- Ni₅Pd₃ (P4/mmm): DFT-r2SCAN resistivity × MFP, worst axis 12.9 ×10⁻¹⁶ Ω m², current spin polarization 40 %
- ordered Hf₀.₂₅Zr₀.₇₅Cu (Cm): DFT-r2SCAN resistivity × MFP, worst axis 24.1 ×10⁻¹⁶ Ω m²